First-principles data

Within r2SCAN+U, trigonal bismuth cobalt platinum oxide BiCoPtO6 in P-31c, trigonal is found to have a second-order elastic constant C11 of 291 GPa, a second-order elastic constant C12 of 110 GPa, a second-order elastic constant C13 of 89.8 GPa, a second-order elastic constant C33 of 146 GPa, a second-order elastic constant C44 of 102 GPa and a second-order elastic constant C15 of 2.9 GPa.